{"formula": "monoanion [Ta(O2)2(OH)2(H2O)]⁻ in water solution", "case": "distorted pentagonal bipyramidal, singlet, ligand bound by 4 O; ligand, in any protonation state: peroxide", "xc": "ωB97M-V/SMD//B3LYP-D4 with no outer waters", "lowest Wiberg bond order from Ta to the ligand's O": 0.65, "highest Wiberg bond order from Ta to the ligand's O": 0.69, "lowest Ta–OH WBI": 0.73, "max Wiberg BO for Ta–hydroxo bonds": 0.90, "Ta–OH₂ bond order (Wiberg)": 0.25}
{"formula": "aqueous [Ta(H3SiO4)2(OH)3(H2O)]", "case": "distorted octahedral, singlet, ligand bound by 2 O, protonated at O ×6; ligand, in any protonation state: silicate", "xc": "ωB97M-V/SMD//B3LYP-D4 with no outer waters", "lowest Wiberg bond order from Ta to the ligand's O": 0.76, "highest Wiberg bond order from Ta to the ligand's O": 0.82, "lowest Ta–OH WBI": 0.77, "max Wiberg BO for Ta–hydroxo bonds": 0.96, "Ta–OH₂ bond order (Wiberg)": 0.26}